First-principles data

With DFT (r2SCAN), we obtain for FeIrO4 [I41md, No. 109] a N(E) within ~0.4 eV of E_F of 0.410 states/eV per atom, a spin polarisation near the Fermi level of 26.61 % and a largest on-site spin moment of 3.860 μ_B.
With DFT (LDA), we obtain for BaPt2Si [Pmmn, No. 59] a N(E) within ~0.2 eV of E_F of 0.374 states/eV per atom.
When unstrained ZnTa2O6 (Pbcn) is measured, the band gap is 4.36 eV. With hybrid DFT (HSE06), we obtain for ZnTa2O6 [C2, No. 5] (under biaxial strain of -2.4% in the (001) plane) a calculated E_g of 5.72 eV.
In the lab, InN (zincblende, F-43m) at ambient pressure shows a band gap of 0.61 eV (direct). Calculations on zinc blende InN (pressure: 15 GPa) with DFT (r2SCAN) (remark: doubtful: the gap is so narrow that the bands may be crossed or inverted) yield a calculated E_g of 0.11 eV.